Compound	System	Method	Distance between the Mo-Mo neighbours that the load stretches most (at the highest stress) [Å]	Radius of the largest void, to the nearest nucleus (at the highest stress) [Å]	Largest lateral slip between neighbouring atoms (at the highest stress) [Å]
Si substituting for Mo at the Σ9 (114)[1-10] symmetric tilt grain boundary in bcc Mo	one Si atom per 0.21 nm² of boundary, pulled along its normal at 0 K with the lateral lattice held, 36-site bicrystal 4.5 Å across at its narrowest with boundaries 14 Å apart, strain counted from the clean bicrystal's length	r2SCAN meta-GGA	4.33	2.4	0.1